Compound & Space group & Case & Theory & Remark & Electron effective mass [m₀] \\
\hline
monoclinic Al2In3PSb4 & No. 5 & biaxially strained by -3% in the (001) plane & WC & doubtful & 0.05 \\